DFT results

## Ce₂Cl₅F₂ (#65)
r2SCAN+U results
net spin moment: 0.11 Bohr magnetons per atom

## Co₂FeMn (#123)
r2SCAN meta-GGA results
net spin moment: 2.27 Bohr magnetons per atom

## PtNi₃Sc₂Si₄ (#115)
r2SCAN meta-GGA results
net spin moment: 0.00 Bohr magnetons per atom

## RaV₂P₄O₁₄ (#2)
r2SCAN+U results
net spin moment: 0.19 Bohr magnetons per atom

## PbCr₃B₄O₁₂ (#155)
r2SCAN+U results
net spin moment: 0.40 Bohr magnetons per atom

## Ba5Ag2N (Fmmm)
r2SCAN+rVV10 results
net spin moment: 0.08 Bohr magnetons per atom

## C₂₈H₁₈Eu₂N₄O₁₆S₂ (#2)
r2SCAN+rVV10 results
net spin moment: 0.09 Bohr magnetons per atom

## NpScAcO₆ (#163)
r2SCAN+U results
net spin moment: 0.11 Bohr magnetons per atom

## Al₆Fe₆Nb (#71)
r2SCAN meta-GGA results
net spin moment: 0.94 Bohr magnetons per atom

## Pd₅MnSb (#123)
r2SCAN meta-GGA results
net spin moment: 0.65 Bohr magnetons per atom

## Pu₂LaRb₃O₉ (#156)
r2SCAN meta-GGA results
net spin moment: 0.13 Bohr magnetons per atom

## GdLi₈O₆ (#148)
r2SCAN meta-GGA results
net spin moment: 0.40 Bohr magnetons per atom